crystal, system, theory, remark, length of the shortest silicon–nickel bond [Å], longest Si–Ni bond [Å], bonded Si–Si distance [Å], d(Si–C_ads) [Å]
"clean (010) face of orthorhombic NiSi (Pnma, shortest axis b)", "surface Si atom (bonded to 4 Ni and Si, and to C of the adsorbate; level with the adsorbate-free surface's top heavy atom) beside intact adsorbed RuCp2, surface coverage 0.89 nm⁻²", r2SCAN+rVV10, "the thin slab distorts; the surface is metastable, as it has a lower form; partly dissociated, with a bond stretched by over 18%", 2.29, 2.39, 2.51, 1.99